Calculated properties

stibnite antimony trisulfide (Pnma) (ε_[001] = +0.75%, uniaxial) was studied in r²SCAN+D3(BJ), where its longest distance from Sb to its first shell of neighbours equals 2.832 Å and its mean transverse strain equals -0.178 %.